Calculated properties

[DFT (r2SCAN)] tetragonal RbCo2Se2 (space group I4/mmm) (remark: doubtful: it relaxed to a cell whose proportions differ from the given one's by over 8%): net magnetization = 0.99 μB per atom
[hybrid DFT (HSE06)] trigonal TaSiGe (space group P3112), under uniaxial strain of -2.4% in the [0001] direction, other dimensions fixed: calculated energy band gap = 0.00 eV [experiment: unstrained TaSiGe (phase not stated): band gap = 0 eV (metallic, no gap)]
[r²SCAN+SOC] cubic CePt4In (space group F-43m), (001) plane strained biaxially by -2% (remark: doubtful: the average over energy may be far from the value at the Fermi level itself, and can even change the other way): DOS within ~0.2 eV of E_F = 0.798 states/eV per atom
[MACE-MPA-0 (machine-learned potential)] rhombohedral Y3C (space group R-3m): atomic volume = 26.0 Å^3/atom
[r²SCAN+D3(BJ)] monoclinic C4H5F2NO2 (space group P21/c): shortest C–neighbor distance in the first coordination shell = 1.087 Å, maximum first-shell bond length around carbon = 1.506 Å
[DFT-PBEsol] Ti6Sn2As (space group P-62m): compression modulus = 128 GPa
[DFT-PBEsol] tetragonal Zr2Pd2InP (space group I-42d): lowest Γ-point phonon frequency excluding acoustic modes (imaginary reported as negative) = 94.91 cm⁻¹
[DFT-PBEsol] orthorhombic Cd6MgZnS6Se2 (space group Fmm2), (010) plane strained biaxially by +2.4%: calculated E_g (direct) = 0.839 eV
[PBEsol+DMFT] Sc4RhCu2Sn (space group R-3m): maximum dynamically screened moment of a d shell in the paramagnetic state = 0.023 Bohr magnetons, maximum equal-time d-shell moment = 1.190 Bohr magnetons, quasi-particle mass in units of the bare band mass = 1.006
[PET-MAD-S 1.6 (machine-learned potential)] cubic BaAuAlH6 (space group F-43m) (remark: without LO-TO splitting): top zone-centre optical mode = 1235 cm⁻¹
[hybrid DFT (HSE06)] monoclinic Ba2CaMoO6 (space group C2/m): unit-cell edge length a = 10.25 Å, lattice parameter b = 5.913 Å, c = 5.950 Å, ρ = 5.723 g/cm^3, mean distance to the closest neighbouring atom = 2.115 Å, lattice angle β of the conventional cell = 125.3 degrees
[PBEsol+DMFT] monoclinic Ni2BC (space group P21/m): maximum dynamically screened moment of a d shell in the paramagnetic state = 0.058 Bohr magnetons, maximum equal-time d-shell moment = 1.044 Bohr magnetons, quasi-particle mass in units of the bare band mass = 1.237
[DFT-PBEsol] Ti2NbAl9 (space group C2/m), +3% biaxial strain in the (001) plane: atomic volume = 16.3 Å^3/atom
[PBEsol+D3(BJ)] cubic K3SF (space group Pm-3m): c44 = 11.92 GPa, Poisson's ratio ν_H in the Hill approximation = 0.255, aggregate compressional wave velocity V_P = 4.815 km s⁻¹, aggregate shear-wave velocity V_S = 2.760 km s⁻¹, Debye temperature Θ_D from the average sound velocity = 318.8 K
[MACE-MPA-0 (machine-learned potential)] rhombohedral Cd3Al2O6 (space group R3m) (remark: without LO-TO splitting): top zone-centre optical mode = 607 cm⁻¹
[hybrid DFT (HSE06)] orthorhombic Ga4AsTe3 (space group Cmmm) (remark: doubtful: it includes the strain energy of another functional's geometry): formation enthalpy = -0.20 eV/atom
[mTASK] tetragonal B2Al4P3Sb3 (space group P-4m2) (remark: doubtful: the gap is so narrow that the bands may be inverted): reciprocal of the direction-averaged inverse hole effective mass = 0.321 m₀
[hybrid DFT (HSE06)] tetragonal titanium(III) oxyfluoride (space group P41212) (remark: doubtful): calculated energy band gap = 1.80 eV
[PBE0] InAl3As3P (space group Amm2), +1.5% shear strain between [100] and [001]: calculated energy band gap = 2.50 eV
[PET-OMat-S (machine-learned potential)] tetragonal Mn2FeIr2CoAl2 (space group P-4m2): atomic volume = 12.7 Å^3/atom
[DFT (LDA)] triclinic MnPd4 (space group P-1), uniaxial strain ∥ [010]: +0.5%: calculated energy band gap = 0.00 eV
[EAM (force field)] Mo2Co3 (space group R-3m): lowest Γ-point phonon frequency excluding acoustic modes (imaginary reported as negative) = 157.2 cm⁻¹
[DFT-PBEsol] rhombohedral Hf2Zr2NbN5 (space group R-3m): atomic volume = 11.4 Å^3/atom
[r²SCAN+rVV10] orthorhombic silicon monotelluride (space group Cmc21), uniaxial strain ∥ [001]: +0.75%: unit-cell edge length a = 3.842 Å, c = 4.096 Å, ρ = 4.472 g/cm^3, mean distance to the closest neighbouring atom = 2.458 Å, shortest Te–neighbor distance in the first coordination shell = 2.540 Å, maximum first-shell bond length around tellurium = 2.540 Å